DFT results

At the r2SCAN meta-GGA level, a neutral Cl-site vacancy (v_Cl) in VInMgCl6 (space group #149) (27-atom supercell) shows an average outward relaxation of the first-neighbor shell around the defect of 0.350 Å and a maximum change in position of a host atom of 0.561 Å. According to r2SCAN meta-GGA, a neutral Si-site vacancy (VSi) (next to 2 Hf, 2 Si and 5 Ti) in ordered Hf0.25Ti0.75Si (space group #26) (32-atom supercell) has an average outward relaxation of the first-neighbor shell around the defect of -0.019 Å and a maximum change in position of a host atom of 0.162 Å. According to r2SCAN meta-GGA, a neutral Al-site vacancy (VAl) in AlTaMg2B8 (space group #191) (48-atom supercell) has an average outward relaxation of the first-neighbor shell around the defect of -0.019 Å and a maximum change in position of a host atom of 0.094 Å. At the r2SCAN meta-GGA level, a neutral Ge-site vacancy (VGe) (site 2 of 3) in Nb3Ti3Ge4 (space group #38) (40-atom supercell) shows an average outward relaxation of the first-neighbor shell around the defect of -0.020 Å and a maximum change in position of a host atom of 0.164 Å. According to r2SCAN meta-GGA, a neutral Mg-site vacancy (VMg) (9-fold site) in CuMgAs (space group #62) (48-atom supercell) has an average outward relaxation of the first-neighbor shell around the defect of -0.033 Å and a maximum change in position of a host atom of 0.151 Å. According to r2SCAN meta-GGA, a neutral Mg-on-Cu antisite in MgYNiCu (space group F-43m) (32-atom cell) has an average outward relaxation of the first-neighbor shell around the defect of 0.094 Å and a maximum change in position of a host atom of 0.114 Å. At the r2SCAN meta-GGA level, a neutral Ag-site vacancy (VAg) in BiAg2Pd5 (space group #12) (32-atom supercell) shows an average outward relaxation of the first-neighbor shell around the defect of -0.034 Å and a maximum change in position of a host atom of 0.045 Å. At the r2SCAN meta-GGA level, a neutral In-site vacancy (VIn) (4-fold site) in In2ScS4 (space group #74) (28-atom supercell) shows an average outward relaxation of the first-neighbor shell around the defect of 0.007 Å and a maximum change in position of a host atom of 0.134 Å.